First-principles data

Calculations on the tin–hydrogen complex (Sn$_\text{Ga}$–H$_\text{i}$) in α-GaN (charge +1, spin 1/2, about Cs symmetry, nucleus: Ga with 4 N at 1.93 to 1.97 Å, 3.2 Å from the atom with the most spin) with PBEsol on HSE06 geometries (remark: this charge is never the stable one) yield a ⁶⁹Ga quadrupolar coupling constant C$_Q$ of 6.92 MHz and an atomic spin population (Voronoi partitioning) of 0.002 electrons. With DD-PBE0 on HSE06 geometries, we obtain for the calcium–hydrogen complex (Ca$_\text{Ga}$–H$_\text{i}$) in beta-Ga$_2$O$_3$ (No. 12) (charge +1, spin 1/2, on the Ga site with 6 O at a mean 2.00 Å, about C1 symmetry, nucleus: Ga with 6 O at 1.94 to 2.07 Å, 2.07 Å from the atom with the most spin) a ⁶⁹Ga quadrupolar coupling constant C$_Q$ of 16.7 MHz and an atomic spin population (Voronoi partitioning) of -0.005 electrons.